DFT results

We ran r²SCAN on Ni3RhZn4 (Pmmm) and found that its cell volume per atom is 12.0 Å³ per atom.
We ran r²SCAN on A15 Ta3Au and found that its E_f is -0.06 eV per atom.